Simulation summary

Q: What does HSE12s give for the (110) surface of TiIrPdCu (F-43m) (6.4 Å film)?
A: The mean density of states in a window of roughly ±0.2 eV centred on EF is 0.362 states/eV per atom.